Computed values

When CsTlCu2Br3Cl in P1, #1 (biaxially strained by +1.2% in the (001) plane) is calculated with DD-RSH-CAM+SOC, the calculated direct band gap is 5.163 eV.